Computed values

We ran r²SCAN on interstitial C in TiB2 in P6/mmm (another low site, C next to 4 B and 2 Ti, 1.54 Å from the nearest ideal Ti site) and found that its shortest C-B interatomic distance is 1.66 Å and its shortest C-Ti interatomic distance is 1.86 Å.